DFT results

| formula | space group | case | functional | result | observed |
|---|---|---|---|---|---|
| zinc-blende CdSe | F-43m | - | PBEsol | theoretical Eg (direct) 0.471 eV | band gap = 1.7 eV (sphalerite, 300 K, direct) |
| Ca2O | R-3m | on the lattice of Ca2N | LDA | DOS within ~0.2 eV of EF 0.672 states/eV per atom; Fermi-surface average of vF 2.700 10⁵ m/s | - |